Simulation summary

Task: estimate the mBJ result for rhombohedral NaN3 (uniaxial [0001] strain of +3%).
Answer: average electron effective mass 2.04 m_e

Task: estimate the GW (G₀W₀@PBE) result for antifluorite Li2Te (uniaxial [111] strain of +1.2%).
Answer: calculated lowest direct band-gap energy E_dir 4.554 eV